Calculated properties

Within r2SCAN, a Ga atom (bonded to 4 O; 3.36 Å from the defect) at interstitial H (charge -1; as H on metal; nearest metals Zn at 1.7 Å, In at 1.9 Å, Zn at 2.6 Å, Zn at 3.4 Å and Ga at 3.4 Å) in amorphous form of InGaZnO4 (remark: such values missed their lab check; a learned potential made the glass; usually not the lowest form at this charge) is found to have a ⁷¹Ga NMR quadrupolar coupling parameter C_Q of 22.6 MHz and an asymmetry parameter of the nuclear quadrupole interaction of 0.88.